Calculated properties

Within harmonic transition-state theory on r2SCAN+rVV10//rev-vdW-DF2, the reaction Al(EtCp)Cl2* → Al(EtCp)Cl* + Cl* on Al/Ru-terminated RuAl(110) (remark: the same calculation in rev-vdW-DF2 missed its lab check on barriers; the slab's lower magnetic state isn't used) is found to have a log10 of the reaction probability per gas-surface collision at 300 °C of 0.0.

The substitutional Al-Mo pair (both on Cu sites) in Cu (space group Fm-3m) (supercell of 108 sites, pair distance 3.54 Å, ideal sites 3.57 Å apart, 4 shared host neighbours) was studied in r2SCAN, where its shortest molybdenum-copper distance equals 2.57 Å and its Mo off-site displacement equals 0.01 Å.

Within HSE06, S on C's site next to S on C's site in 4H-SiC (space group P63mc) (4H polytype, charge +1, spin 1/2, on the hexagonal site of C and the quasi-cubic site of C, about Cs symmetry, nucleus: Si with 4 C at 1.88 to 1.89 Å, 2.71 Å from the atom with the most spin) (remark: the isotropic part lacks core polarization) is found to have a weakest principal silicon-29 hyperfine coupling of 3.10 MHz, a median-magnitude eigenvalue of A(²⁹Si) of 8.01 MHz and a largest-magnitude principal value of the ²⁹Si hyperfine tensor of 8.02 MHz.

Within HSE06//r2SCAN+rVV10, GaN(0001), with OH on three in four of the top Ga atoms and H2O on the rest, after adsorbing 3.8 HF per nm² (1.05 nm² cell) (remark: a rebuilt layer, which a real surface needn't reach; the polar slab has an unscreened field; the starting surface has a lower form) is found to have a ΔV<sub>vac</sub> relative to the unmodified surface, referenced to the bulk-like potential in the slab interior of 0.78 eV.